PW91 run on lithium tin arsenide (LiSn2As2) (space group R-3m, rhombohedral), (11-20) face, 8.0 Å thick finished: density of states within about 0.2 eV of the Fermi level = 0.298 states/eV per atom
GGA-PBEsol run on (010) VGeSn surface (space group Fdd2, orthorhombic), 6.7 Å thick (remark: doubtful) finished: density of states within about 0.2 eV of the Fermi level = 0.937 states/eV per atom, spin polarisation near the Fermi level = 15.61 %, largest spin moment on one atom = 1.615 μB
r2SCAN meta-GGA run on MnP-type NiSi (space group Pnma) finished: density of states within about 0.2 eV of the Fermi level = 0.259 states/eV per atom
WC run on (110) beta-PdCu surface, 6.4 Å thick (remark: doubtful) finished: density of states within about 0.2 eV of the Fermi level = 0.845 states/eV per atom